Calculated properties

Calculations on one fluorine atom introduced into the amorphous TaC structure (average over structural realizations, fractional occupancy 0.5 at the lowest-energy site, at equilibrium in an ideal F$_{2}$ atmosphere) with RPBE on rescaled r²SCAN geometries (remark: not checked against measurements; the glass itself settled at a site, which makes this unsure; a most stable site has a host atom moved to another place, and a lower one may have been missed; a site's energy may be too low, if the glass itself settled; a learned potential made the glass) yield a common logarithm of the gas pressure p (bar) at 25 °C of -105.7, a common logarithm of the gas pressure p (bar) at 100 °C of -82.8 and a common logarithm of the gas pressure p (bar) at 400 °C of -42.3.

With r²SCAN, we obtain for one chlorine atom introduced into the amorphous Ru$_{80}$P$_{20}$ structure (average over structural realizations, fractional occupancy 0.5 at the lowest-energy site, at equilibrium in an ideal Cl$_{2}$ atmosphere) (remark: not checked against measurements; a most stable site has a host atom moved to another place, and a lower one may have been missed; a site's energy may be too low, if the glass itself settled; a learned potential made the glass) a common logarithm of the gas pressure p (bar) at 25 °C of 67.9, a common logarithm of the gas pressure p (bar) at 100 °C of 56.2 and a common logarithm of the gas pressure p (bar) at 400 °C of 35.2.

Calculations on one fluorine atom introduced into the amorphous Ti$_{35}$Al$_{15}$N$_{50}$ structure (average over structural realizations, fractional occupancy 0.5 at the lowest-energy site, at equilibrium in an ideal F$_{2}$ atmosphere) with RPBE on rescaled r²SCAN geometries (remark: not checked against measurements; a cell of the glass isn't fully settled; a most stable site has a host atom moved to another place, and a lower one may have been missed; a learned potential made the glass) yield a common logarithm of the gas pressure p (bar) at 25 °C of -141.8, a common logarithm of the gas pressure p (bar) at 100 °C of -111.6 and a common logarithm of the gas pressure p (bar) at 400 °C of -58.0.